| formula | symmetry | theory | enthalpy of formation [eV/atom] | expt. |
|---|---|---|---|---|
| cubic antiperovskite Ca3SiO | - | DFT (r2SCAN) | -1.64 | - |
| LaIr | Pm-3m, no. 221 | DFT (PBE) | -0.55 | - |
| NaLi2As | P63/mmc, no. 194 | DFT (r2SCAN) | -0.64 | - |
| sodium hexachloroplumbate | P21/c, no. 14 | r2SCAN+rVV10 | -1.47 | - |
| monocalcium aluminate | Cmcm, no. 63 | DFT (r2SCAN) | -3.24 | CaAl2O4 (amorphous): formation enthalpy -550 kcal/mol |
| CaZnF4 | I41/a | DFT (r2SCAN) | -3.40 | - |
| NbNi2Pt6 | P-31m | DFT (PBE) | -0.31 | - |
| ThIr3Si2 | P6/mmm, no. 191 | r2SCAN+rVV10 | -0.99 | - |